crystal; space group; theory; result; measured
CdBa; Pm-3m; GGA-PBEsol; "λ_e-ph 0.429; electron mean free path λ (300 K) 6.800 nm"; -
cubic lithium bismuthide; Fm-3m; r²SCAN+D3(BJ); calculated electronic band gap 0.78 eV; band gap = 0.7 eV (thermal gap)